Calculated properties

According to PBE, LiPb in #227 has a density of states N(E) averaged over approximately EF ± 0.2 eV of 0.419 states/eV per atom. According to PBE+rVV10L, Ir4SiGe3 in Cm has a density of states N(E) averaged over approximately EF ± 0.2 eV of 0.284 states/eV per atom.